DFT results

Calculations on O-deficient site (V_O) with added N close to the a-La2O3/a-HfO2 interface (0.5 Å into the amorphous HfO2 from interface 1) with DFT (r2SCAN) (remark: one site in one model; not checked against measurements) yield a N binding energy at fixed charge state q = 0 (free-atom reference, positive = bound) of 6.13 eV, a N binding energy at fixed charge state q = -1 (free-atom reference, positive = bound) of 8.90 eV and a binding energy with respect to atomic N (positive = exothermic binding) at EF = EC of amorphous La2O3 of 8.90 eV.